First-principles data

At the RPBE on r²SCAN geometries level, Re migration by the vacancy mechanism in V2N (space group P-31m) (on V's site, paired with a vacancy of V) (remark: not checked against measurements; activation energies built on it missed their lab check) shows an in-plane migration barrier, (001) plane of 3.28 eV, an upper bound on the 3D migration barrier of 3.34 eV and an energy of the highest solute–vacancy exchange transition state above the lowest-energy solute–vacancy pair of 3.28 eV.
At the DFT (r2SCAN) level, Rh on Si's site in RuSi (space group Pm-3m) (remark: not checked against measurements) shows a Rh impurity formation energy, referenced to bulk Rh and bulk Si of 1.97 eV.
At the r²SCAN+rVV10 level, a free-standing (10-10) film of 6 cation layers cut from wurtzite (P63mc) ZnO (2×1 cell, bare, doped with 1 Ga for Zn and 1 N for O per 34 Å² cell, dopants in the outermost cation layer) (remark: this method missed its lab check) shows a Ga segregation energy relative to the film center, negative when favorable of -0.735 eV per Ga.
According to transition-state theory on HSE06-D3(BJ)//r²SCAN+rVV10, the reaction O-AlEt2* + H2 → O-AlHEt* + C2H6 (co-reactant's ligand exchange; following O-H* + AlEt3 → O-AlEt2* + C2H6; the grafted Al is bonded to one O and one OH of the surface) on α-cristobalite SiO2(101) with 4.9 single silanols per nm² (1.63 nm² cell) (remark: r2SCAN+rVV10 missed its lab check on barriers) has a log10 reaction rate (s⁻¹ per free site, from the gas, 1 Torr, 100 °C) of -15.8, a log10 reaction rate (s⁻¹ per free site, from the gas, 1 Torr, 200 °C) of -11.3, a log10 reaction rate (s⁻¹ per free site, from the gas, 1 Torr, 300 °C) of -8.5 and a log10 reaction rate (s⁻¹ per free site, from the gas, 1 Torr, 400 °C) of -6.4.